Calculated properties

Task: estimate the PBEsol result for Ge2Si (C2, #5).
Answer: calculated band gap E_g 0.61 eV

Task: estimate the WC result for a (110)-oriented surface of chalcopyrite GaAlAs2 (14.0 Å film).
Answer: calculated band gap E_g 0.77 eV

Task: estimate the HSE06 result for a (001) film of CaPdIn2 (about 8 Å thick, with Cd for the outermost In).
Answer: calculated band gap E_g 0.00 eV

Task: estimate the LDA result for Y2Ni3 (Cmce, #64).
Answer: calculated band gap E_g 0.00 eV

Q: What does HSE06 give for a (010)-oriented surface of Sc3Ta2NbC6 (C2/m, #12) (14.3 Å film)?
A: The calculated band gap E_g is 0.00 eV.

Q: What does BLYP give for a (001) film of Ba2LaO3 (about 12 Å thick (on the ordered crystal's own axes))?
A: The calculated band gap E_g is 0.00 eV.

Q: What does HSE06 give for a (100)-oriented surface of Ag2ZnIn (I4/mmm, #139) (8.3 Å film)?
A: The calculated band gap E_g is 0.00 eV.

Q: What does HSE06 give for a (110) film of LaCoPdP2 (about 8 Å thick ({100} on the underlying tetragonal axes), with Fe for the outermost Co)?
A: The calculated band gap E_g is 0.00 eV.

Q: What does HSE06 give for a (10-11)-oriented surface of AlB2-type ScB2 (P6/mmm, #191) (17.1 Å film)?
A: The calculated band gap E_g is 0.00 eV.
As measured, bulk ScB2 (P6/mmm) has a band gap of 0 eV (a metal, no gap).

Q: What does r2SCAN+D3(BJ) give for a sheet of Sb6S3Se2Te4 (Cm, #8) (2 layers)?
A: The calculated band gap E_g is 0.64 eV.

Q: What does HSE06 give for a (110) film of Y2CuGa (about 7 Å thick, with Al for the outermost Ga)?
A: The calculated band gap E_g is 0.00 eV.

Task: estimate the PBEsol result for Nb2Mo7W5 (Pm, #6).
Answer: calculated band gap E_g 0.00 eV

Q: What does HSE06 give for a (110)-oriented surface of WVO4 (I41md, #109) (4.7 Å film)?
A: The calculated band gap E_g is 1.39 eV.

Q: What does HSE06 give for a (100)-oriented surface of Ti2Al5 (C2/m, #12) (17.0 Å film)?
A: The calculated band gap E_g is 0.00 eV.

Task: estimate the BEEF-vdW result for Bi4P4Te3S (Pm).
Answer: calculated band gap E_g 0.00 eV

Task: estimate the HSE06 result for a (11-20)-oriented surface of CoCuAl3 (R3m, #160) (4.1 Å film).
Answer: calculated band gap E_g 0.00 eV

Q: What does HSE06 give for La2WN4 (Fddd)?
A: The calculated band gap E_g is 2.41 eV.

Q: What does WC give for a (110)-oriented surface of VPt4 (I4/m, #87) (13.0 Å film)?
A: The calculated band gap E_g is 0.00 eV.

Task: estimate the HSE06 result for CdHgMg4S4Se2 (Pm, #6).
Answer: calculated band gap E_g 1.99 eV

Q: What does PBEsol+DMFT give for a (110)-oriented surface of MnRuCoSn (F-43m, #216) (4.3 Å film)?
A: The calculated band gap E_g is 0.00 eV.

Q: What does HSE06 give for a (110)-oriented surface of Ti2NbIn (Fm-3m, #225) (6.9 Å film)?
A: The calculated band gap E_g is 0.00 eV.

Q: What does LDA give for KNa2YCl6 (R3)?
A: The calculated band gap E_g is 5.06 eV.

Q: What does HISS give for a (100) film of RuCuAl4 (about 12 Å thick, with Ga for the outermost Al)?
A: The calculated band gap E_g is 0.00 eV.

Task: estimate the r2SCAN+D4 result for Ga2Te4Se (C2/m).
Answer: calculated band gap E_g 0.62 eV

Q: What does HSE03 give for a (10-10) film of Fe3Sn (about 9 Å thick, with Pb for the outermost Sn)?
A: The calculated band gap E_g is 0.00 eV.

Q: What does PBEsol give for La2Sb4O8BrCl (I4/mmm, #139)?
A: The calculated band gap E_g is 0.41 eV.

Q: What does r2SCAN give for Fe2Si (P4/mmm, #123)?
A: The calculated band gap E_g is 0.00 eV.

Q: What does HSEsol give for Ti8SnGeN4O2 (Imm2, #44)?
A: The calculated band gap E_g is 0.00 eV.

Task: estimate the HSE06 result for a (010)-oriented surface of Ga2AlNAs2 (Cm, #8) (3.7 Å film).
Answer: calculated band gap E_g 2.86 eV

Q: What does HSE06 give for a (101)-oriented surface of Ru4FeIr4 (I4/mmm, #139) (3.4 Å film)?
A: The calculated band gap E_g is 0.00 eV.

Q: What does PBEsol give for a (001)-oriented surface of SrCuBiS3 (P21/m, #11) (8.4 Å film)?
A: The calculated band gap E_g is 1.51 eV.

Q: What does PBEsol give for a (010)-oriented surface of Ag3MnF7 (Cm, #8) (10.6 Å film)?
A: The calculated band gap E_g is 0.85 eV.